- monoclinic Cl4Cu2Pd (C2/m, #12): HSEsol computed bandgap 1.54 eV
- tetragonal HgKO (I4/mmm, #139): HSE06 hybrid DFT computed bandgap 2.20 eV
- monoclinic GeHf2Ir (Cm, #8): r2SCAN meta-GGA computed bandgap 0.00 eV
- Cs2Au2Bi (P-3m1): r2SCAN meta-GGA computed bandgap 1.51 eV
- Tl4HgSeS2 (Cc): r2SCAN+rVV10 computed bandgap 0.73 eV
- M-niobia: HSE06 hybrid DFT computed bandgap 2.81 eV [experiment: Nb2O5 (amorphous): band gap = 3.4 eV]
- hexagonal LaI (lanthanum monoiodide) (P-6m2, #187): r2SCAN+rVV10 computed bandgap 0.00 eV
- MgIn2Te4 (I-4): HSEsol computed bandgap 2.02 eV